DFT results

Ni4Ge3Si in P21/m, (10-2) surface, no spin by r²SCAN -> work function 4.96 eV
GaPt5Mn2 (001) surface in Pbam, #55 by r²SCAN -> surface energy 1.92 J/m²
BiP5 in P21/m, #11 by r2SCAN+rVV10 (remark: with spin-orbit coupling) -> energy above competing phases 68 meV/atom
Cd4MgTe5 (121) surface in I-4, #82 by r²SCAN -> surface energy 0.41 J/m²